Computed values

compound & space group & system & method & remark & result \\
\hline
SnBa$_3$S$_5$ & I4/mcm & biaxial ε$_∥$ = +3%, (001) plane & PET-OMAD-S+D3(BJ) (machine-learned potential) & - & strain energy E$_s$ 7.543 meV per atom; mean in-plane normal stress in the tension-positive convention 1.464 GPa \\
Ge$_7$Si$_9$ & Pm & (010) biaxial strain, ε$_∥$ = +2.4%, ε$_⊥$ = 0 & DFT-PBEsol & doubtful & strain energy E$_s$ 15.24 meV per atom \\
AlSc$_2$YN$_4$ & P2/m & ε_[010] = -3%, uniaxial & PET-OMAD-S (machine-learned potential) & - & strain energy E$_s$ 11.58 meV per atom; longitudinal stress in uniaxial tension (+) or compression (−) -11.65 GPa \\
Ni$_9$Fe$_2$Mn & P4/mmm & biaxial ε$_∥$ = +1.6%, (001) plane & PET-OMat-S (machine-learned potential) & - & strain energy E$_s$ 3.780 meV per atom; mean in-plane normal stress in the tension-positive convention 3.294 GPa \\
LiSbSe$_2$ & Cm & biaxial ε$_∥$ = +1.5%, (001) plane & DFT (LDA) & - & strain energy E$_s$ 3.466 meV per atom; mean in-plane normal stress in the tension-positive convention 1.624 GPa \\
YLaO$_3$ & P3m1 & ε_[1$\bar{1}$00] = -0.75%, uniaxial & MACE-MPA-0 (machine-learned potential) & - & strain energy E$_s$ -0.090 meV per atom; longitudinal stress in uniaxial tension (+) or compression (−) 0.180 GPa \\
In$_2$Cd$_3$GeO$_8$ & Cm & biaxial ε$_∥$ = +0.75%, (001) plane & DFT-PBE & - & strain energy E$_s$ 0.527 meV per atom; mean in-plane normal stress in the tension-positive convention 0.982 GPa \\
Al$_4$Cu$_{15}$ & P4/mmm & biaxial ε$_∥$ = +3%, (001) plane & PET-OMat-S (machine-learned potential) & - & strain energy E$_s$ 4.948 meV per atom; mean in-plane normal stress in the tension-positive convention 1.736 GPa \\
HfSiC$_2$ & P6$_3$mc & biaxial ε$_∥$ = +1.5%, (10$\bar{1}$0) plane & DFT-r2SCAN & - & strain energy E$_s$ 5.980 meV per atom; mean in-plane normal stress in the tension-positive convention 4.810 GPa \\
CuAl$_2$ & P$\bar{3}$m1 & ε_[1$\bar{1}$00] = +1.5%, uniaxial & EAM (force field) & doubtful: it relaxed to a cell whose proportions differ from the given one's by over 8% & strain energy E$_s$ 1.060 meV per atom; longitudinal stress in uniaxial tension (+) or compression (−) 1.602 GPa \\
SiO$_2$ & Pccn & biaxial ε$_∥$ = +2%, (100) plane & Vashishta (force field) & - & strain energy E$_s$ 2.647 meV per atom; mean in-plane normal stress in the tension-positive convention 1.546 GPa \\
CuSnZn2O4 & C2/m & -1.5% biaxial strain in the (001) plane & PET-OMat-S (machine-learned potential) & - & strain energy E$_s$ 2.576 meV per atom; mean in-plane normal stress in the tension-positive convention -2.072 GPa \\
Si$_5$C$_3$Ge$_2$ & I$\bar{4}$m2 & ε_[001] = +1.2%, uniaxial & DFT-PBEsol & doubtful & strain energy E$_s$ 1.060 meV per atom \\
magnesite (MgCO$_3$) & R$\bar{3}$c & biaxial ε$_∥$ = +1%, (0001) plane & optB88-vdW & - & strain energy E$_s$ 1.700 meV per atom; mean in-plane normal stress in the tension-positive convention 2.799 GPa \\
Al$_3$GaZnMgO$_8$ & R3m & biaxial ε$_∥$ = -1.6%, (0001) plane & DFT-PBEsol & - & strain energy E$_s$ 6.791 meV per atom; mean in-plane normal stress in the tension-positive convention -6.802 GPa \\
Fe5Co2Pd2Ni & Amm2 & +2% uniaxial strain along [100], other dimensions held & MACE-MPA-0 (machine-learned potential) & - & strain energy E$_s$ 3.224 meV per atom; longitudinal stress in uniaxial tension (+) or compression (−) 3.977 GPa \\